Task: estimate the DFT (r2SCAN) result for orthorhombic Ti₂CrSi₆ (space group C222, #21) (in the unit cell of V₂CrSi₆).
Answer: average nearest-neighbor distance ⟨dNN⟩ 2.442 angstrom and avg. NN distance at the Ti site (10 neighbors) 2.552 angstrom

Task: estimate the DFT (r2SCAN) result for tetragonal V₂PdCu (space group P4/mmm, #123) ([001]–[110] shear strain: +4.5%).
Answer: average nearest-neighbor distance ⟨dNN⟩ 2.568 angstrom, distance from vanadium to the closest atom in its first coordination shell 2.568 angstrom and longest center-to-vertex distance in the V coordination polyhedron 2.733 angstrom

Q: What does DFT (PBEsol) give for tetragonal Zr₂CdAl (space group P4/mmm, #123) (in the unit cell of Zr₂ZnAl)?
A: The average nearest-neighbor distance ⟨dNN⟩ is 2.896 angstrom and the avg. NN distance at the Cd site (12 neighbors) is 3.006 angstrom.

Q: What does DFT (PBEsol) give for SmAg2Ge2 (space group I4/mmm) (+2% biaxial strain in the (001) plane, other dimensions held)?
A: The average nearest-neighbor distance ⟨dNN⟩ is 2.697 angstrom, the distance from silver to the closest atom in its first coordination shell is 2.639 angstrom and the longest center-to-vertex distance in the Ag coordination polyhedron is 2.639 angstrom.

Q: What does DFT (r2SCAN) give for orthorhombic ordered In₀.₈₇₅Al₀.₁₂₅Sb (space group Pmm2, #25) (-4.5% [001] uniaxial strain, lateral dimensions fixed) (remark: doubtful: a control may not isolate what it is meant to, or may not be quite as described)?
A: The average nearest-neighbor distance ⟨dNN⟩ is 3.016 angstrom, the distance from indium to the closest atom in its first coordination shell is 2.975 angstrom and the longest center-to-vertex distance in the In coordination polyhedron is 3.618 angstrom.

Task: estimate the rev-vdW-DF2 result for triclinic PbTa₂O₂F₈ (space group P1̄, #2) (in the unit cell of PbV₂O₂F₈).
Answer: average nearest-neighbor distance ⟨dNN⟩ 1.933 angstrom and first-shell ⟨d⟩ at the Ta site 1.740 angstrom

Q: What does DFT (r2SCAN) give for rutile VO2 (space group P42/mnm) (+2.4% shear strain between [110] and [001])?
A: The average nearest-neighbor distance ⟨dNN⟩ is 1.906 angstrom, the distance from vanadium to the closest atom in its first coordination shell is 1.899 angstrom and the longest center-to-vertex distance in the V coordination polyhedron is 1.930 angstrom.

Task: estimate the DFT (r2SCAN) result for rhombohedral Hg₄ZnSe₂Te₃ (space group R3m, #160) ([0001]–[11̄00] shear strain: +1.5%).
Answer: average nearest-neighbor distance ⟨dNN⟩ 2.716 angstrom, distance from mercury to the closest atom in its first coordination shell 2.660 angstrom and longest center-to-vertex distance in the Hg coordination polyhedron 2.811 angstrom

Q: What does DFT (r2SCAN) give for cubic Sc₄NiPt₃Cu₄Sn₄ (space group P4̄3m, #215) (+3% biaxial strain parallel to (001), zero out-of-plane strain)?
A: The average nearest-neighbor distance ⟨dNN⟩ is 2.811 angstrom, the distance from scandium to the closest atom in its first coordination shell is 2.827 angstrom and the longest center-to-vertex distance in the Sc coordination polyhedron is 3.373 angstrom.

Task: estimate the DFT (r2SCAN) result for rhombohedral MoSbF₆ (space group R3̄, #148) (in the unit cell of MoBiF₆).
Answer: average nearest-neighbor distance ⟨dNN⟩ 2.082 angstrom and avg. NN distance at the Sb site (6 neighbors) 2.199 angstrom

Task: estimate the DFT (r2SCAN) result for tetragonal Ba₂LuRuO₆ (space group P4/mmm, #123) (in the unit cell of Sr₂LuRuO₆).
Answer: average nearest-neighbor distance ⟨dNN⟩ 2.171 angstrom and avg. NN distance at the Ba site (12 neighbors) 2.899 angstrom

Q: What does DFT (r2SCAN) give for triclinic Zn₂Ge₂AsP₂Sb (space group P1, #1) (in the unit cell of Zn₂Sn₂AsP₂Sb)?
A: The average nearest-neighbor distance ⟨dNN⟩ is 2.489 angstrom and the avg. NN distance at the Ge site (4 neighbors) is 2.533 angstrom.